First-principles data

When monoclinic Sn4S5Se2Te in Cm is calculated with r2SCAN meta-GGA, the volume is 26.0 Å³ per atom.

When monoclinic LiAsBr4 in C2/m is calculated with HSE06@PBE, the theoretical band gap is 2.77 eV.

When monoclinic Pt3NiGeSi3 in Pm is calculated with MACE-MPA-0 (machine-learned potential) (remark: without LO-TO splitting), the highest zone-center phonon is 395 cm⁻¹.

We ran WC on Al2AsSb in P3m1 and found that its hole mass (harmonic mean over directions) is 0.217 m_e, its shear modulus (Hill average) is 32.03 GPa, its Young's modulus (Hill average) is 81.62 GPa, its elastic constant C11 is 106.9 GPa and its elastic constant C12 is 40.83 GPa.

When orthorhombic Ca3GeS in Imma (-4.5% uniaxial deformation along [010]) is calculated with r2SCAN+rVV10, the theoretical smallest direct gap is 0.780 eV.

When orthorhombic ordered W0.5Mo0.5N in Imm2 (uniaxially strained by +2% along [100], zero transverse strain) is calculated with DFT (PBE), the density of states within about 0.2 eV of the Fermi level is 0.552 states/eV per atom, the mean Fermi velocity is 5.562 10⁵ m/s, the energy relative to the unstrained cell is 7.482 meV/atom and the uniaxial stress, positive in tension is 11.59 GPa.

We ran PET-MAD-S 1.6 (machine-learned potential) on hexagonal ZrTi5 in P-6m2 (+3% uniaxial deformation along [11-20]) and found that its energy relative to the unstrained cell is 3.522 meV/atom and its uniaxial stress, positive in tension is 2.420 GPa.

When HfMoCSi in R3m is calculated with DFT (PBEsol), the density is 9.352 g/cm³, the mean distance to the nearest neighbour is 2.277 Å, the lattice constant a is 3.187 Å, the lattice constant c is 19.05 Å and the mean distance from the Mo site to its 3 nearest neighbours is 2.133 Å.

We ran DFT (PBE) on monoclinic Y2Sc3InN6 in Cm ((001) in-plane biaxial strain of -1.2%) and found that its electron effective mass is 0.26 electron masses.

We ran SCAN on Y2ScGaN4 in R3m and found that its electron effective mass is 0.33 electron masses.

When hexagonal Er7DyFeTl3 in P6_3mc is calculated with DFT (PBE), the lattice constant a is 10.24 Å and the lattice constant c is 7.080 Å.

Experiment gives Ag (Fm-3m) a shear modulus of 30.3 GPa (fcc), a Young's modulus of 80 GPa (fcc), a C11 of 120 GPa (fcc, single crystal, 298 K), a C12 of 93.7 GPa (single crystal, 300 K, adiabatic), a C44 of 45.3 GPa (single crystal, 298 K) and a Poisson's ratio of 0.36 (polycrystal, 298 K). We ran GFN1-xTB (tight binding) on Ag in Fm-3m and found that its shear modulus (Hill average) is 23.98 GPa, its Young's modulus (Hill average) is 67.19 GPa, its elastic constant C11 is 133.5 GPa, its elastic constant C12 is 102.9 GPa, its elastic constant C44 is 32.41 GPa and its Poisson's ratio (Hill average) is 0.401.

When LaSbSc2O6 in R32 (at 4 GPa) is calculated with DFT (PBEsol), the volume is 12.6 Å³ per atom.

We ran r2SCAN meta-GGA on Ta2CuAl5 in P4/mmm and found that its density of states within about 0.2 eV of the Fermi level is 0.481 states/eV per atom.

We ran WC on monoclinic Ga6P5As in Cm and found that its hole mass (harmonic mean over directions) is 0.172 m_e.

We ran HSE06@PBE on trigonal InAl4GaN6 in P3m1 ((10-10) in-plane biaxial strain of +3%) and found that its theoretical smallest direct gap is 2.267 eV.